- moissanite-6H (SiC), Mo substitutional on Si (Mo<sub>Si</sub>) (site 3 of 3), 1 in 24: DFT-r2SCAN (remark: doubtful) highest spin moment of any atom 1.116 μ_B
- CsTaP2O8 (C2/m), neutral cesium vacancy, 48 atoms per supercell: r2SCAN+D3(BJ)-ATM highest spin moment of any atom 0.074 μ_B